Q: What does r2SCAN meta-GGA give for the MgSe₃Zn₂ (010) surface [#44]?
A: The valence band maximum below the vacuum level is 6.3 eV.

Q: What does r2SCAN meta-GGA give for the CaMgO₆Re₂ (110) surface [#26]?
A: The valence band maximum below the vacuum level is 4.3 eV.